Simulation summary

crystal & system & functional & remark & result \\
\hline
disordered RuO2 adlayer on Ru(0001) with surface OH coverage of 3.8 per nm² (model of native RuOx on Ru) & reaction Ru(EtCp)2 → C14H17Ru* + H* (by C-H scission, and then H2O leaves to the gas; Ru(EtCp)2 = bis(ethylcyclopentadienyl)ruthenium) at a full inhibitor layer of pyridine (bound by pyridine → pyridine*; 1.9 per nm²), slab cell with a surface area of 1.57 nm² & r²SCAN+rVV10 & one patch of a glass that a learned potential made; the reference layer relaxed to a lower form & reacting H-O distance at the transition state 1.35 Å; reacting C-H distance at the transition state 1.28 Å; reacting C-Ru distance at the transition state 2.43 Å \\
TiN(100) (clean surface) & reaction [C4H10O3Si]H* + RuO4 → [C4H10O3Si]ORuO2(OH)* at a full inhibitor layer of butyltrihydroxysilane (bound by Si(nBu)(OH)3 → SiC4H11O3* + ½ H2; 5.6 per nm²), slab cell with a surface area of 1.78 nm² & r²SCAN+rVV10 & - & reacting H-O distance at the transition state 1.10 Å; reacting C-O distance at the transition state 2.39 Å; reacting C-H distance at the transition state 1.53 Å \\